{"formula": "Si3Ge2Sn", "sg": "P3m1", "case": "neutral H interstitial, 24-atom cell, from the pure elements", "xc": "PBEsol", "energy of formation [eV]": 1.18}
{"formula": "C5 Ge1 Si5 Sn1", "sg": "P3m1, no. 156", "case": "neutral Si vacancy (site 4 of 5), supercell size: 36 atoms, reference: pure elements", "xc": "PBE", "remark": "doubtful: it includes the strain energy of another functional's geometry", "energy of formation [eV]": 6.20}
{"formula": "C1 N1 Ti2", "sg": "P-1, no. 2", "case": "neutral Ti vacancy (next to 4 C and 2 N), supercell size: 32 atoms, reference: pure elements", "xc": "r2SCAN", "remark": "doubtful: it includes the strain energy of another functional's geometry", "energy of formation [eV]": 6.12}
{"formula": "Al1 Ga5 Sb6", "sg": "P2, no. 3", "case": "neutral Sb on the Ga site (site 1 of 3), supercell size: 24 atoms, reference: pure elements", "xc": "SevenNet-0 (machine-learned potential)", "energy of formation [eV]": 0.89}
{"formula": "Co1 Ni1 Si4", "sg": "Imma, no. 74", "case": "neutral Ni vacancy (site 2 of 2), supercell size: 24 atoms, reference: pure elements", "xc": "r2SCAN", "remark": "doubtful: it includes the strain energy of another functional's geometry", "energy of formation [eV]": 3.04}
{"formula": "inverse spinel MgGa2O4", "sg": "Imma", "case": "neutral Ga vacancy (4-fold site), 28-atom cell, from the pure elements", "xc": "PBEsol", "remark": "doubtful: it includes the strain energy of another functional's geometry", "energy of formation [eV]": 10.02}
{"formula": "Mo1 N1", "sg": "P63/mmc, no. 194", "case": "neutral N vacancy, (0001) biaxial strain ε = -0.8%, 32-atom cell, Mo-rich limit", "xc": "PBEsol", "energy of formation [eV]": 0.49}
{"formula": "WIr3O8", "sg": "Cmmm", "case": "neutral O vacancy (site 3 of 3), 24-atom cell, from the pure elements", "xc": "PBE", "energy of formation [eV]": 3.87}
{"formula": "Al5 Ga1 P3 Sb3", "sg": "P1, no. 1", "case": "neutral Ga on the P site (next to 2 Al and 2 Ga), supercell size: 24 atoms, reference: pure elements", "xc": "PET-MAD-S 1.6 (machine-learned potential)", "energy of formation [eV]": 2.07}
{"formula": "C1 N1 Nb2", "sg": "Pmm2, no. 25", "case": "neutral Nb vacancy (next to 4 C and 2 N), supercell size: 32 atoms, reference: pure elements", "xc": "PET-OMat-S (machine-learned potential)", "energy of formation [eV]": 5.06}
{"formula": "chalcopyrite MgSiN2", "case": "neutral Mg vacancy, supercell size: 32 atoms, reference: pure elements", "xc": "PBEsol", "energy of formation [eV]": 5.95}
{"formula": "CoNiSi", "sg": "F-43m", "case": "neutral Si-on-Co antisite, 24-atom cell, from the pure elements", "xc": "PBE", "energy of formation [eV]": -1.43}
{"formula": "La1 Sb1 Te1", "sg": "P4/nmm, no. 129", "case": "neutral La vacancy, supercell size: 24 atoms, reference: pure elements", "xc": "PET-OMat-S (machine-learned potential)", "energy of formation [eV]": 5.53}
{"formula": "Al1 Ga1 O3", "sg": "Cm, no. 8", "case": "neutral Al on the Ga site (4-fold site), supercell size: 30 atoms, reference: pure elements", "xc": "LAK", "remark": "doubtful: it includes the strain energy of another functional's geometry", "energy of formation [eV]": -2.83}
{"formula": "wurtzite BP", "sg": "P63mc", "case": "neutral P vacancy, 36-atom cell, P-rich", "xc": "PBE", "energy of formation [eV]": 5.63}
{"formula": "Cd1 Ga4 Mg1 O8", "sg": "F-43m, no. 216", "case": "neutral Cd on the Ga site, supercell size: 28 atoms, reference: pure elements", "xc": "LDA", "remark": "doubtful: it includes the strain energy of another functional's geometry", "energy of formation [eV]": 4.05}
{"formula": "Ge1 Sn1", "sg": "P3m1, no. 156", "case": "neutral Cu interstitial, 24-atom host supercell, Ge-rich regime", "xc": "r2SCAN", "remark": "doubtful: it includes the strain energy of another functional's geometry", "energy of formation [eV]": 1.59}
{"formula": "Al1 N4 Sc1 Y2", "sg": "R-3m, no. 166", "case": "neutral Sc vacancy, supercell size: 32 atoms, reference: pure elements", "xc": "MACE-MPA-0 (machine-learned potential)", "energy of formation [eV]": 8.41}
{"formula": "Au2 Li4 Si1 Sn1", "sg": "R3m, no. 160", "case": "neutral Au vacancy (11-fold site), supercell size: 32 atoms, reference: pure elements", "xc": "MACE-MPA-0 (machine-learned potential)", "energy of formation [eV]": 1.49}
{"formula": "Al4 As2 P1 Sb1", "sg": "Pmm2, no. 25", "case": "neutral Sb vacancy, supercell size: 32 atoms, reference: pure elements", "xc": "PBE", "remark": "doubtful: it includes the strain energy of another functional's geometry", "energy of formation [eV]": 2.63}
{"formula": "Al6 O1 Zr10", "sg": "P-31m, no. 162", "case": "neutral Zr vacancy (site 3 of 3), supercell size: 34 atoms, reference: pure elements", "xc": "PBE", "energy of formation [eV]": 2.14}
{"formula": "Mo3 Se1 Te7 W1", "sg": "P3m1, no. 156", "case": "neutral W on the Mo site (site 3 of 3), supercell size: 36 atoms, reference: pure elements", "xc": "PET-MAD-S 1.6 (machine-learned potential)", "remark": "doubtful: it includes the strain energy of another functional's geometry", "energy of formation [eV]": 0.60}
{"formula": "Mo1 N2 Ta1", "sg": "P-3m1, no. 164", "case": "neutral N vacancy, supercell size: 36 atoms, reference: pure elements", "xc": "PET-OMat-S (machine-learned potential)", "energy of formation [eV]": 2.42}
{"formula": "Ga1 S1", "case": "neutral Ga vacancy in a sheet, 36-atom host supercell, S-rich regime", "xc": "SevenNet-l3i5 (machine-learned potential)", "energy of formation [eV]": 1.51}
{"formula": "Al4AsSb3", "sg": "I-42m", "case": "neutral Sb vacancy (site 2 of 2), 32-atom cell, from the pure elements", "xc": "LAK", "remark": "doubtful: it includes the strain energy of another functional's geometry", "energy of formation [eV]": 3.93}
{"formula": "Mo1 Se1 Te1", "sg": "Cm, no. 8", "case": "neutral Te vacancy (site 4 of 4), supercell size: 24 atoms, reference: pure elements", "xc": "r²SCAN+rVV10", "energy of formation [eV]": 2.91}
{"formula": "2H-PbI2", "case": "neutral Cu interstitial, (0001) biaxial strain ε = -3%, 27-atom cell, Pb-rich limit", "xc": "LDA", "remark": "doubtful: it includes the strain energy of another functional's geometry", "energy of formation [eV]": 1.69}
{"formula": "Ge1 O8 Sn3", "sg": "Immm, no. 71", "case": "neutral O self-interstitial, supercell size: 24 atoms, reference: pure elements", "xc": "PBEsol", "energy of formation [eV]": 2.20}
{"formula": "B1 Ba1 F1 O3 Zn1", "sg": "P-6, no. 174", "case": "neutral B vacancy, supercell size: 28 atoms, reference: pure elements", "xc": "PBE", "energy of formation [eV]": 9.22}
{"formula": "Ga4Al4P3As5", "sg": "Pm", "case": "neutral Al vacancy (site 4 of 4), 32-atom cell, from the pure elements", "xc": "PBEsol", "remark": "doubtful", "energy of formation [eV]": 4.32}
{"formula": "C1 Nb2 O2 Se1", "sg": "P21, no. 4", "case": "neutral Nb vacancy (next to 2 C and 2 O), supercell size: 24 atoms, reference: pure elements", "xc": "optB86b-vdW", "remark": "doubtful: it includes the strain energy of another functional's geometry", "energy of formation [eV]": 3.83}
{"formula": "Ag2 Al1 Sc1", "sg": "Fm-3m, no. 225", "case": "neutral Sc vacancy, supercell size: 32 atoms, reference: pure elements", "xc": "PBE", "remark": "doubtful: it includes the strain energy of another functional's geometry", "energy of formation [eV]": 1.21}